DFT results

Compound, Theory, "Radius of the largest empty sphere, measured to the nearest atom center [Å]"
Σ93 (825)[11-2] symmetric tilt grain boundary in fcc Al, r2SCAN, 2.28